Simulation summary

| Formula | Space group | Case | Method | Result |
|---|---|---|---|---|
| CdZn7Te8 | Cm | - | r²SCAN | lattice parameter a 7.546 angstrom; lattice constant b 4.357 angstrom; length of lattice vector c 28.68 angstrom |
| Co3Zn | R-3m, #166 | - | PBEsol | lattice parameter a 2.501 angstrom; length of lattice vector c 24.30 angstrom; mass density 9.168 g/cm3; average nearest-neighbor distance ⟨dNN⟩ 2.439 angstrom; minimum nearest-neighbour distance 2.419 angstrom |
| FrNbOBr4 | C2, #5 | N_O center, 1 in 5 | r²SCAN | lattice parameter a 13.41 angstrom; lattice constant b 4.134 angstrom; length of lattice vector c 8.637 angstrom; ⟨dNN⟩ at the dopant site 1.819 angstrom; volume change per atom -0.113 % |
| Sc4RuPd3 | P4/mmm, #123 | Ir_Ru center, 1 in 4 | r²SCAN | lattice parameter a 3.227 angstrom; length of lattice vector c 13.41 angstrom; avg. dopant–NN distance (8 neighbors) 2.774 angstrom; volume change per atom 0.125 % |
| Y4Cu3Zn | P4/mmm, #123 | - | r²SCAN | lattice parameter a 3.488 angstrom; length of lattice vector c 13.95 angstrom; mass density 5.985 g/cm3; average nearest-neighbor distance ⟨dNN⟩ 3.007 angstrom; average distance from Cu to its 8 nearest neighbors 3.006 angstrom |
| IrGe4 | P3_121, #152 | Sb_Ir center, 1 in 6 | r²SCAN | lattice parameter a 6.308 angstrom; length of lattice vector c 7.930 angstrom; avg. dopant–NN distance (8 neighbors) 2.914 angstrom; volume change per atom 3.940 % |
| IrNi5 | P-62m, #189 | - | r²SCAN | lattice parameter a 4.358 angstrom; length of lattice vector c 4.114 angstrom |
| 3R-moly disulfide | R3m, #160 | As_S center (site 1 of 2), 5.56% As | r2SCAN+D3(BJ) | lattice parameter a 3.190 angstrom; length of lattice vector c 18.10 angstrom; avg. dopant–NN distance (3 neighbors) 2.530 angstrom; volume change per atom -0.682 % |